Simulation summary

- LiHgBS3 (Cc): PET-MAD, harmonic (on a structure that the potential relaxed and DFT didn't) lowest optical phonon at Γ (negative if imaginary) by a learned potential 29 cm⁻¹, highest phonon at Γ without the LO shift by a learned potential 851 cm⁻¹, lowest phonon among the waves that double the cell (negative if imaginary) by a learned potential 21 cm⁻¹, most imaginary phonon (negative, or 0 if there is none) by a learned potential 0 cm⁻¹, top of the phonon spectrum by a learned potential 903 cm⁻¹, mean phonon frequency by a learned potential 296 cm⁻¹
- ordered ScIn0.5Al0.5 (Fm-3m): PET-OMat, harmonic, on a structure that the potential relaxed and DFT didn't lowest optical phonon at Γ (negative if imaginary) by a learned potential 167 cm⁻¹, highest phonon at Γ without the LO shift by a learned potential 242 cm⁻¹, lowest phonon among the waves that double the cell (negative if imaginary) by a learned potential 31 cm⁻¹, most imaginary phonon (negative, or 0 if there is none) by a learned potential 0 cm⁻¹, top of the phonon spectrum by a learned potential 281 cm⁻¹, mean phonon frequency by a learned potential 166 cm⁻¹